Q: What does TASK give for oxygen vacancy with incorporated hydrogen near the interface of amorphous SiO₂ on amorphous InGaZnO₄, model 2 (0.4 Å into the a-SiO₂ from interface 1) (remark: one site in one model; one charge is only metastable; includes a wider rearrangement of the stack; the same calculation in HSE06 missed its lab check)?
A: The (+1/0) charge transition level above the a-InGaZnO₄ VBM is 3.62 eV and the (+1/-1) charge transition level above the a-InGaZnO₄ VBM is 2.61 eV.

Q: What does HISS give for O vacancy with added S near the amorphous Al₂O₃/amorphous InGaZnO₄ interface (1.5 Å into the a-InGaZnO₄ from interface 1) (remark: one site in one model; a metastable level in HSE06; the glass itself may hold the carrier; the same calculation in HSE06 missed its lab check)?
A: The (+2/+1) charge transition level above the a-InGaZnO₄ VBM is 3.29 eV.